Computed values

When rhombohedral C2CuInO6 (R-3) (+1.5% (0001) biaxial strain) is calculated with PBE, the elastic strain energy is 2.262 meV atom⁻¹ and the average in-plane normal stress (+ tensile, − compressive) is 2.484 GPa. We ran PBEsol on trigonal CGeSnV (P3m1) (in the GeTaCSn lattice) and found that its density of states N(E) averaged over approximately EF ± 0.2 eV is 0.776 states/eV per atom, its average vF is 2.602 10⁵ m/s, its spin polarization ratio near the Fermi energy is 45.15 % and its max. atomic spin moment ms is 1.207 Bohr magnetons. We ran PBE on Fe4P (Pm-3m) (remark: doubtful) and found that its E_f is 0.4 eV/atom. We ran rigid-ion Morse (force field) on MgZnSiO4 (Imma) (remark: without LO-TO splitting) and found that its top zone-centre optical mode is 900 1/cm. We ran PBE on trigonal Cd4Hg2STe5 (P3m1) (under uniaxial strain of +2% in the [0001] direction) and found that its elastic strain energy is 2.010 meV atom⁻¹ and its σ (uniaxial, tension positive) is 1.011 GPa. We ran PBE on trigonal CuScTe2 (P3m1) (under uniaxial strain of -2% in the [11-20] direction) (remark: without LO-TO splitting) and found that its top zone-centre optical mode is 222 1/cm. We ran r2SCAN on Ru5Rh (C2/m) (+0.8% biaxial strain in the (001) plane) and found that its maximum first-shell bond length around rhodium is 2.737 Å and its perpendicular strain ε⊥ along the (001) normal is -0.367 %. We ran PBEsol on tetragonal AlGaP2 (P-4m2) and found that its static relative permittivity is 12.